DFT results

Q: What does PBEsol on HSE06 geometries give for a scandium substitutional on silicon complexed with a magnesium substitutional on silicon in 4H-silicon carbide (4H, charge state 0, S = 3/2, hexagonal and quasi-cubic Si sites, approximately Cs symmetry) (remark: the ground state is unsure)?
A: The total carbon spin population is 2.63 electrons, the total magnesium spin population is 0.11 electrons, the total scandium spin population is 0.08 electrons and the total silicon spin population is 0.18 electrons.